Compound, Case, Theory, Remark, Result
"model Ru native oxide: disordered RuO2 overlayer on Ru(0001), 3.8 OH per nm²", "reaction pyridine → C5H5N* (in which its C bonds to the surface's O), 10 Pa gas pressure, 1.57 nm² cell", transition-state theory on rev-vdW-DF2//r²SCAN+rVV10, this method missed its lab check on sticking probabilities; a higher saddle may lie on the way; includes a rearrangement of the surface; its electronic state is in doubt; one patch of a glass that a learned potential made; with estimated vibrations, log10 of the rate constant from the adsorbed state in s⁻¹ at 250 °C -5.4
a free-standing (011) film of 8 cation layers cut from polar orthorhombic (Pca21) HfO2, "polar axis c, with 1 × (O replaced by N on the positive face and O replaced by F on the negative face) per 37 Å² cell", one-shot HSE06 on r²SCAN+rVV10 orbitals and geometries, "not checked against measurements; rough, as the bare film leaves this phase", "energy change from the bare film (per pair of charges put on the faces, taking up HF and NH3 and giving off H2O, negative if favorable) 1.769 eV"
α-Si3N4, "beryllium substituting for silicon, Wyckoff position 6c, coordinated by 4 N at an average distance of 1.73 Å", r²SCAN with HSE06 band edges, such peaks were too low in GaN, vertical emission energy for radiative electron capture by the -1 state 3.62 eV
clean CoSi2(111) with the surface stacking sequence Si/Co/Si, "surface Si atom (bonded to 3 Co and 2 Si, and to Cl and Hf of the adsorbate; 0.1 Å below the adsorbate-free surface's top heavy atom; one of 2 alike) beside reacted HfCl4 (split into Cl3Hf (on Co and Si) and Cl (on Co and Si)), areal coverage of 0.91 per square nanometer", PBEsol ΔSCF on r²SCAN+rVV10 geometries, "its lab check passed, but had no case like this; other products may be lower", "E_B(Si 2p3/2) (E_F = 0, calibrated to one experimental line) 99.65 eV; Si 2p3/2 core-level shift with respect to the substrate line 0.07 eV"